{"formula": "1T-HfS₂", "sg": "P-3m1, no. 164", "case": "two-dimensional (2D) nanosheet, number of layers: 4", "xc": "PBE+D3(BJ)", "cleavage energy E_cl [J m-2]": 0.4}
{"formula": "orthorhombic W₂MoSi₆", "sg": "Fmmm, no. 69", "case": "Nb_{W} center, 1/6 substitution", "xc": "PBE", "lattice constant a [Å]": 4.568, "lattice constant b [Å]": 7.910, "lattice constant c [Å]": 13.71, "mean dopant-site bond length (CN = 10) [Å]": 2.646, "relative change in volume per atom [%]": 0.839}
{"formula": "wakefieldite (YVO₄)", "case": "(100) face, film 3.6 angstroms in thickness", "xc": "optB86b-vdW", "remark": "doubtful: it includes the strain energy of another functional's geometry", "surface energy per unit area [J m-2]": 0.8}
{"formula": "SrSnS3", "sg": "Pnma", "case": "(010) surface, 3.9 Å film", "xc": "LDA", "remark": "doubtful: it includes the strain energy of another functional's geometry", "surface energy per unit area [J m-2]": 0.5}
{"formula": "tetragonal TiNbO₄", "sg": "P-42₁m, no. 113", "xc": "PBEsol", "electronic DOS in a window of about ±0.4 eV centered on the Fermi energy [states/eV per atom]": 0.522}
{"formula": "rhombohedral GaAl₇", "sg": "R-3m, no. 166", "xc": "LDA", "ΔH_f [eV per atom]": 0.0}
{"formula": "tetragonal CsNaAu₂", "sg": "P4/mmm, no. 123", "xc": "PBE", "ΔH_f [eV per atom]": -0.3}
{"formula": "tetragonal GaAl₂NP₂", "sg": "I-4m2, no. 119", "case": "(100) face, film 7.3 angstroms in thickness", "xc": "HSE06@PBE", "electron affinity [eV]": 3.8}
{"formula": "monoclinic LaCu₂InO₄", "sg": "C2/m, no. 12", "xc": "r²SCAN", "remark": "doubtful", "hole eff. mass (directional harmonic avg.) [m_e]": 2.848}
{"formula": "trigonal MnPdTe₂", "sg": "P-3m1, no. 164", "case": "(10-10) face, film 10.7 angstroms in thickness", "xc": "LDA", "electronic DOS in a window of about ±0.2 eV centered on the Fermi energy [states/eV per atom]": 0.557, "spin polarisation near the Fermi level [%]": 12.39, "maximum local spin moment [μ_B]": 3.714}
{"formula": "hexagonal Sr₄Pt₃AuAs₄", "sg": "P6₃/mmc, no. 194", "xc": "MACE-MPA-0 (machine-learned potential)", "ΔH_f [eV per atom]": -1.0}
{"formula": "TaC", "case": "slab model of the (110) surface, ~8 Å thick, outermost Ta replaced by Ti", "xc": "PBEsol", "⟨d_NN⟩ [Å]": 2.105, "thickness t measured between outermost atomic centres [Å]": 6.136, "nearest-neighbour separation between a substitutional atom and the host film [Å]": 2.043}
{"formula": "GeTe", "case": "slab model of the (100) surface, slab thickness of about 12 Å", "xc": "rev-vdW-DF2", "ionization energy [eV]": 4.5}
{"formula": "MgO", "case": "Sb_{Mg} center, 1/16 substitution", "xc": "PBEsol", "lattice constant a [Å]": 4.301, "mean dopant-site bond length (CN = 6) [Å]": 2.315, "relative change in volume per atom [%]": 6.650}
{"formula": "orthorhombic SiO₂", "sg": "Fddd, no. 70", "case": "V_{Si} (q = 0) center, 36 atoms per supercell", "xc": "r²SCAN", "mean outward displacement of first-shell atoms from the defect site [Å]": -0.184, "largest displacement magnitude among host-lattice atoms [Å]": 0.782}
{"formula": "MnPO4", "sg": "Cmcm", "xc": "PBE", "cell volume per atom [Å^3/atom]": 11}
{"formula": "trigonal Ru₂Ni", "sg": "P-3m1, no. 164", "case": "(11-20) face, film 3.9 angstroms in thickness", "xc": "PBEsol", "surface energy per unit area [J m-2]": 2.9}
{"formula": "hexagonal SrPtAs", "sg": "P6₃/mmc, no. 194", "case": "(11-20) face, film 4.2 angstroms in thickness", "xc": "RPBE", "electron work function [eV]": 3.2}
{"formula": "trigonal GeBi₄Te₇", "sg": "P-3m1, no. 164", "case": "V_{Bi} (q = 0) center (site 2 of 2), 36 atoms per supercell", "xc": "rev-vdW-DF2", "mean outward displacement of first-shell atoms from the defect site [Å]": -0.107, "largest displacement magnitude among host-lattice atoms [Å]": 0.166}
{"formula": "thortveitite-type In₂Si₂O₇", "case": "(110) face, film 5.1 angstroms in thickness", "xc": "HSE06@PBE", "electron affinity [eV]": 4.5}
{"formula": "orthorhombic PtSi", "case": "(010) face, film 3.6 angstroms in thickness", "xc": "PBE", "surface energy per unit area [J m-2]": 1.1}
{"formula": "rock-salt InP", "case": "Cd_{In} center, 1/16 substitution", "xc": "PBE", "remark": "doubtful", "electronic DOS in a window of about ±0.4 eV centered on the Fermi energy [states/eV per atom]": 0.518}
{"formula": "trigonal SnGe₂SeTe₂", "sg": "P3m1, no. 156", "xc": "PBEsol", "electron band mass [m_e]": 0.31}
{"formula": "orthorhombic TiNbGe₄", "sg": "F222, no. 22", "case": "(110) face, film 4.3 angstroms in thickness", "xc": "r²SCAN", "⟨d_NN⟩ [Å]": 2.605, "slab thickness between the outermost nuclei [Å]": 3.026, "smallest interatomic separation [Å]": 2.569}